At the r2SCAN with the gap of HSE06, with independent particles level, mullite-type BiMn2O5 (gap: HSE06, wavelength: 270, period: 100, width: 30, height: 150) shows a film's refractive index n at 270 nm of 3.00 and a film's extinction coefficient k at 270 nm of 0.89.

At the r2SCAN with the gap of HSE06, with independent particles level, GaCrTeO6 (P42nm, #102) (gap: HSE06, wavelength: 270, period: 74, width: 22, height: 111) shows a film's refractive index n at 270 nm of 2.26 and a film's extinction coefficient k at 270 nm of 0.05.